{"compound": "amorphous In-Ga-Zn-O (In:Ga:Zn = 5:1:6)", "system": "O atom (bonded to 3 In; to 2 In and 2 Zn without the defect; 3.49 Å from the defect) at interstitial H (charge -1; as a hydroxyl; nearest metals Zn at 2.3 Å, Zn at 2.3 Å, Zn at 2.5 Å, In at 2.6 Å and Ga at 2.7 Å)", "method": "r2SCAN", "remark": "not checked against measurements; a learned potential made the glass; it may ionize in a larger cell; metals trap two of the electrons, and in HSE06 such forms are almost never as stable as charge +1; includes a lasting rearrangement of the glass; without the cell's charged background, about 0.2 eV higher per unit of positive charge; with the core hole its sign may differ", "ΔEB(O 1s, initial state) with respect to the pristine-film O average [eV]": 0.06, "O 1s BE shift (initial state only, same atom, defective minus pristine) [eV]": 0.20}
{"compound": "a-InGaZnO4 (low density, 5.53 g/cc)", "system": "O atom (bonded to 1 Ga and 3 Zn; 2.75 Å from the defect) at an O vacancy holding one H (charge +1; as H on metal; the missing O was bonded to 1 In, 1 Ga and 1 Zn; nearest metals Ga at 1.7 Å, Zn at 2.0 Å, In at 2.3 Å, Ga at 2.8 Å and Ga at 3.3 Å)", "method": "r2SCAN", "remark": "not checked against measurements; a learned potential made the glass; includes a lasting rearrangement of the glass; without the cell's charged background, about 0.2 eV higher per unit of positive charge; with the core hole its sign may differ", "ΔEB(O 1s, initial state) with respect to the pristine-film O average [eV]": 0.49, "O 1s BE shift (initial state only, same atom, defective minus pristine) [eV]": 0.23}
{"compound": "amorphous In-Ga-Zn oxide (In:Ga:Zn = 2:1:3)", "system": "O atom (bonded to 2 In and 2 Zn; 2.95 Å from the defect) at an O vacancy holding two H (charge +2; as one H on metal and a hydroxyl; the missing O was bonded to 1 In and 3 Zn; nearest metals Zn at 1.7 Å, Zn at 2.2 Å, Zn at 2.2 Å, In at 2.5 Å and Zn at 3.0 Å)", "method": "r2SCAN", "remark": "not checked against measurements; a learned potential made the glass; without the cell's charged background, about 0.2 eV higher per unit of positive charge; with the core hole its sign may differ", "ΔEB(O 1s, initial state) with respect to the pristine-film O average [eV]": 0.11, "O 1s BE shift (initial state only, same atom, defective minus pristine) [eV]": 0.26}
{"compound": "amorphous In-Ga-Zn-O (In:Ga:Zn = 1:1:2)", "system": "O atom (bonded to 2 In, 1 Ga and 1 Zn; 3.72 Å from the defect) at interstitial H (charge -1; as a hydroxyl; nearest metals Ga at 2.3 Å, Zn at 2.4 Å, Zn at 2.5 Å, Ga at 2.6 Å and In at 2.8 Å)", "method": "r2SCAN", "remark": "not checked against measurements; a learned potential made the glass; metals trap two of the electrons, and in HSE06 such forms are almost never as stable as charge +1; includes a lasting rearrangement of the glass; without the cell's charged background, about 0.2 eV higher per unit of positive charge; with the core hole its sign may differ", "ΔEB(O 1s, initial state) with respect to the pristine-film O average [eV]": -0.09, "O 1s BE shift (initial state only, same atom, defective minus pristine) [eV]": -0.16}
{"compound": "amorphous In-Ga-Zn oxide (In:Ga:Zn = 1:4:1)", "system": "O atom (bonded to 3 Ga; 2.84 Å from the defect) at interstitial H (charge +1; as a hydroxyl; nearest metals Ga at 2.4 Å, Ga at 2.5 Å, Ga at 2.6 Å, Ga at 2.6 Å and In at 2.7 Å)", "method": "r2SCAN", "remark": "not checked against measurements; a learned potential made the glass; without the cell's charged background, about 0.2 eV higher per unit of positive charge; with the core hole its sign may differ", "ΔEB(O 1s, initial state) with respect to the pristine-film O average [eV]": 0.32, "O 1s BE shift (initial state only, same atom, defective minus pristine) [eV]": 0.10}
{"compound": "amorphous In-Ga-Zn oxide (In:Ga:Zn = 3:2:1)", "system": "O atom (bonded to 1 In and 2 Ga; 2.52 Å from the defect) at interstitial H (charge -1; as a hydroxyl; nearest metals Ga at 2.4 Å, In at 2.8 Å, In at 2.9 Å, In at 3.1 Å and Ga at 3.1 Å)", "method": "r2SCAN", "remark": "not checked against measurements; a learned potential made the glass; metals trap two of the electrons, and in HSE06 such forms are almost never as stable as charge +1; includes a lasting rearrangement of the glass; without the cell's charged background, about 0.2 eV higher per unit of positive charge; with the core hole its sign may differ", "ΔEB(O 1s, initial state) with respect to the pristine-film O average [eV]": -0.33, "O 1s BE shift (initial state only, same atom, defective minus pristine) [eV]": -0.40}
{"compound": "Ga-Zn-O in the amorphous phase (Ga:Zn at. ratio 2:1)", "system": "O atom (bonded to 2 Ga and 1 Zn; 3.92 Å from the defect) at an O vacancy (charge 0; the missing O was bonded to 3 Ga; nearest metals Ga at 1.4 Å, Ga at 1.6 Å, Ga at 2.3 Å, Ga at 3.4 Å and Zn at 3.4 Å)", "method": "r2SCAN", "remark": "not checked against measurements; a learned potential made the glass; with the core hole its sign may differ", "ΔEB(O 1s, initial state) with respect to the pristine-film O average [eV]": 0.15, "O 1s BE shift (initial state only, same atom, defective minus pristine) [eV]": 0.03}
{"compound": "In-Zn-O in the amorphous phase (In:Zn at. ratio 5:1)", "system": "O atom (bonded to 3 In and 1 Zn; to 3 In without the defect; 2.46 Å from the defect) at interstitial H (charge -1; as H on metal; nearest metals In at 2.0 Å, In at 2.0 Å, In at 2.7 Å, In at 3.1 Å and In at 3.2 Å)", "method": "r2SCAN", "remark": "not checked against measurements; a learned potential made the glass; usually not the lowest form at this charge; includes a lasting rearrangement of the glass; without the cell's charged background, about 0.2 eV higher per unit of positive charge; with the core hole its sign may differ", "ΔEB(O 1s, initial state) with respect to the pristine-film O average [eV]": 0.15, "O 1s BE shift (initial state only, same atom, defective minus pristine) [eV]": 0.18}
{"compound": "amorphous In-Ga-Zn-O (In:Ga:Zn = 1:3:6)", "system": "O atom (bonded to 1 Ga and 2 Zn; 3.82 Å from the defect) at an O vacancy (charge 0; the missing O was bonded to 1 Ga and 2 Zn; nearest metals Ga at 1.5 Å, Zn at 1.6 Å, Zn at 2.6 Å, Ga at 2.9 Å and Zn at 3.7 Å)", "method": "r2SCAN", "remark": "not checked against measurements; a learned potential made the glass; includes a lasting rearrangement of the glass; with the core hole its sign may differ", "ΔEB(O 1s, initial state) with respect to the pristine-film O average [eV]": -0.03, "O 1s BE shift (initial state only, same atom, defective minus pristine) [eV]": 0.13}
{"compound": "amorphous In-Ga-Zn-O (In:Ga:Zn = 1:1:4)", "system": "O atom (bonded to 4 Zn; 3.64 Å from the defect) at an O vacancy holding two H (charge +2; as one H on metal and a hydroxyl; the missing O was bonded to 1 Ga and 2 Zn; nearest metals Ga at 1.8 Å, Zn at 1.9 Å, Zn at 2.9 Å, Ga at 3.3 Å and Zn at 3.4 Å)", "method": "r2SCAN", "remark": "not checked against measurements; a learned potential made the glass; without the cell's charged background, about 0.2 eV higher per unit of positive charge; with the core hole its sign may differ", "ΔEB(O 1s, initial state) with respect to the pristine-film O average [eV]": -0.42, "O 1s BE shift (initial state only, same atom, defective minus pristine) [eV]": 0.03}
{"compound": "amorphous In-Ga-Zn oxide (In:Ga:Zn = 2:2:1)", "system": "O atom (bonded to 1 In and 2 Ga; 2.54 Å from the defect) at interstitial H (charge -1; as H on metal; nearest metals Ga at 1.6 Å, In at 1.9 Å, Ga at 2.7 Å, Zn at 3.1 Å and Ga at 3.2 Å)", "method": "r2SCAN", "remark": "not checked against measurements; a learned potential made the glass; usually not the lowest form at this charge; without the cell's charged background, about 0.2 eV higher per unit of positive charge; with the core hole its sign may differ", "ΔEB(O 1s, initial state) with respect to the pristine-film O average [eV]": 0.07, "O 1s BE shift (initial state only, same atom, defective minus pristine) [eV]": 0.03}
{"compound": "Ga-Zn-O in the amorphous phase (Ga:Zn at. ratio 1:1)", "system": "O atom (bonded to 2 Ga and 1 Zn; 2.24 Å from the defect) at an O vacancy holding one H (charge -1; as H on metal; the missing O was bonded to 2 Ga and 2 Zn; nearest metals Zn at 1.9 Å, Ga at 2.1 Å, Ga at 2.1 Å, Zn at 2.2 Å and Zn at 3.2 Å)", "method": "r2SCAN", "remark": "not checked against measurements; a learned potential made the glass; metals trap two of the electrons, and in HSE06 such forms are almost never as stable as charge +1; without the cell's charged background, about 0.2 eV higher per unit of positive charge; with the core hole its sign may differ", "ΔEB(O 1s, initial state) with respect to the pristine-film O average [eV]": -0.50, "O 1s BE shift (initial state only, same atom, defective minus pristine) [eV]": -0.28}
{"compound": "amorphous In-Ga oxide (In:Ga = 3:1)", "system": "O atom (bonded to 1 In and 2 Ga; 2.42 Å from the defect) at an O vacancy holding two H (charge 0; as two H on metals; the missing O was bonded to 1 In and 2 Ga; nearest metals Ga at 1.8 Å, In at 2.2 Å, Ga at 2.5 Å, Ga at 2.9 Å and Ga at 3.5 Å)", "method": "r2SCAN", "remark": "not checked against measurements; a learned potential made the glass; with the core hole its sign may differ", "ΔEB(O 1s, initial state) with respect to the pristine-film O average [eV]": 0.18, "O 1s BE shift (initial state only, same atom, defective minus pristine) [eV]": 0.06}
{"compound": "amorphous In-Ga-Zn-O (In:Ga:Zn = 4:2:3)", "system": "O atom (bonded to 2 In and 1 Zn; to 3 In and 1 Zn without the defect; 3.25 Å from the defect) at interstitial H (charge -1; as H on metal; nearest metals In at 1.8 Å, Zn at 1.8 Å, Ga at 2.8 Å, In at 2.9 Å and Zn at 3.0 Å)", "method": "r2SCAN", "remark": "not checked against measurements; a learned potential made the glass; usually not the lowest form at this charge; without the cell's charged background, about 0.2 eV higher per unit of positive charge; with the core hole its sign may differ", "ΔEB(O 1s, initial state) with respect to the pristine-film O average [eV]": -0.11, "O 1s BE shift (initial state only, same atom, defective minus pristine) [eV]": -0.05}
{"compound": "amorphous In-Ga-Zn-O (In:Ga:Zn = 1:3:2)", "system": "O atom (bonded to 2 In and 1 Ga; 3.89 Å from the defect) at an O vacancy (charge 0; the missing O was bonded to 1 In and 2 Ga; nearest metals Ga at 1.5 Å, Ga at 1.6 Å, In at 2.7 Å, Zn at 3.3 Å and In at 3.5 Å)", "method": "r2SCAN", "remark": "not checked against measurements; a learned potential made the glass; with the core hole its sign may differ", "ΔEB(O 1s, initial state) with respect to the pristine-film O average [eV]": -0.18, "O 1s BE shift (initial state only, same atom, defective minus pristine) [eV]": -0.04}
{"compound": "amorphous In-Ga-Zn-O (In:Ga:Zn = 2:1:2)", "system": "O atom (bonded to 1 In and 2 Zn; to 2 In and 1 Zn without the defect; 3.91 Å from the defect) at an O vacancy holding one H (charge -1; as H on metal; the missing O was bonded to 1 In, 1 Ga and 1 Zn; nearest metals Ga at 1.8 Å, Zn at 2.0 Å, In at 2.5 Å, Zn at 3.0 Å and Zn at 3.3 Å)", "method": "r2SCAN", "remark": "not checked against measurements; a learned potential made the glass; it may ionize in a larger cell; metals trap two of the electrons, and in HSE06 such forms are almost never as stable as charge +1; includes a lasting rearrangement of the glass; without the cell's charged background, about 0.2 eV higher per unit of positive charge; with the core hole its sign may differ", "ΔEB(O 1s, initial state) with respect to the pristine-film O average [eV]": -0.60, "O 1s BE shift (initial state only, same atom, defective minus pristine) [eV]": -0.43}